* C13H16N4O2 [P21212]: r2SCAN+rVV10 me* (DOS) 7.0 mₑ, effective density of states in the conduction band at 300 K 4.7e+20 cm^-3, energy separation between the two lowest conduction bands 0.00 eV, hole effective mass 27 mₑ, hole density-of-states effective mass 20 mₑ, NV (300 K) 2.2e+21 cm^-3